First-principles data

## c-In2O3, Ru-for-In substitution, S6 In site, charge state +2, 3 unpaired e⁻
r2SCAN results
separation between the ruthenium atom and each of its 6 nearest oxygen atoms: 1.98 Å
stretching force constant between ruthenium and each of its 6 nearest oxygen atoms: 7.0 eV/Å²